calcium zinc phosphide (CaZn₅P₄) (space group P3̄m1) by HSE (remark: doubtful) → calculated smallest direct gap 1.420 eV
cobalt nickel gallium germanide (CoNi₃Ga₄Ge₄) (space group I4̄2m), -2.4% uniaxial strain parallel to [110] by GGA-PBEsol → density of states within about 0.4 eV of the Fermi level 0.484 states/eV per atom, energy relative to the unstrained cell 4.104 meV/atom, uniaxial stress, positive in tension -3.787 GPa
rubidium potassium beryllium phosphide (Rb₂K₂BeP₂) (space group R3m) by PET-OMat-S (machine-learned potential) → energy of formation -0.36 eV/atom
MgZnS2 (space group P3m1), at 8 GPa by MS2 → calculated band gap 3.29 eV
Sr₄OSe₃ (space group R3̄m) by GW (G0W0@r2SCAN) → calculated smallest direct gap 4.038 eV
ruthenium germanide (RuGe₂) (space group C2/m), -1% uniaxial strain parallel to [100] by r²SCAN → density of states within about 0.2 eV of the Fermi level 0.207 states/eV per atom, energy relative to the unstrained cell 1.548 meV/atom, uniaxial stress, positive in tension -3.016 GPa
gold calcium antimonide (Au₄CaSb₂) (space group R3̄m) by MS-PBEl → calculated band gap 0.00 eV
magnesium cadmium oxide (MgCd₄O₅) (space group I4/m) by r²SCAN → volume 12.4 Å³/atom
rubidium potassium phosphide (RbK₅P₂) (space group P3m1) by r²SCAN → lattice constant a 5.700 Å, lattice constant c 10.19 Å, density 1.985 g/cm³, mean distance to the nearest neighbour 3.331 Å
sodium indium gallium oxide (Na₃In₂GaO₆) (space group P3̄1m), under uniaxial strain of +2% in the [0001] direction, other dimensions fixed by GW (G0W0@r2SCAN) → calculated band gap 3.95 eV
molybdenum tungsten sulfide (Mo₃WS₁₂) (space group P1) by GGA-PBEsol → mean electron mass 0.78 m_e
lithium niobium oxide (LiNbO₂) (space group P6₃/mmc) by GGA-PBEsol → mean lattice thermal conductivity at 300 K 22.39 W/(m K), lattice thermal conductivity across the c axis at 300 K 31.01 W/(m K), lattice thermal conductivity along the c axis at 300 K 5.148 W/(m K), mean lattice thermal conductivity at 300 K with a single isotope of each element 22.77 W/(m K)